Computed values

r2SCAN run on In₃Ca₄Si in Pmm2 finished: bare conduction-electron plasma energy E_p = 3.47 eV, minimum principal-axis bare plasma energy ħω_p,min = 1.31 eV, energy of the lowest plasmon mode = 11.43 eV, total solar absorptance of an opaque surface = 48 %, luminous transmittance T_lum for a 10 nm thin film = 29 %, width of the photon-energy range with hyperbolic dispersion = 0.74 eV